Computed values

r2SCAN on HSE06 geometries run on monoclinic hafnium dioxide (#14), substitutional F impurity at the O site adjacent to a substitutional Nb impurity at the Hf site, charge 0, spin 1, on the O site with 3 Hf at a mean 2.08 Å, about C1 symmetry, nucleus: Nb with 6 O at 2.09 to 2.27 Å and 1 F at 2.22 Å, part of the defect and with the most spin (remark: transition-metal guests' couplings missed their lab check; the orbital term is left out, and may be large; in a test radical the isotropic part was over 25% off the all-electron value) finished: axial ⁹³Nb hyperfine coupling b (A∥ = a + 2b) = -23.3 MHz